Computed values

Task: estimate the transition-state theory on rev-vdW-DF2//r2SCAN+rVV10 (no better than guessing on published processes) result for the initial uptake of MoCl5 after the inhibitor bis(dimethylamino)dimethylsilane (100 Pa; a layer with a one-molecule gap in each cell wherever it stays) on TiN(111) with a full O layer on the sites of the next N layer and one third of the O terminated by H, versus amorphous SiO2 (4.1 OH/nm²) (precursor gas at 10 Pa) (remark: this method missed its lab check on sticking probabilities; first steps on ideal surfaces, not a film's selectivity; one patch of a glass that a learned potential made; the slab has a lower form; this approach missed its lab check on selectivity; uptake on oxidised TiN is rough).
Answer: log₁₀ of the uptake-rate ratio of oxidized TiN to SiO2 at 250 °C 6.9